## MgGaAlTe2Se2 (C2)
r2SCAN+rVV10 results
vibrational free energy (50 K): 31 meV/atom
vibrational free energy (100 K): 26 meV/atom
vibrational free energy (200 K): 4 meV/atom
vibrational free energy (298 K): -28 meV/atom
vibrational free energy (600 K): -170 meV/atom
vibrational free energy (1000 K): -417 meV/atom

## HIO3 (P2_12_12_1)
r2SCAN and r2SCAN+rVV10 results
highest polar longitudinal frequency: 3182 cm-1